- amorphous InGaZnO₄ with a low mass density of 5.53 g cm⁻³, O atom (bonded to 2 In and 2 Ga at 1.89 to 2.39 Å), quenched structure 5, no defects: r2SCAN with semicore states (remark: such values missed their lab check; a learned potential made the glass) oxygen-17 quadrupolar coupling C_Q 3.22 MHz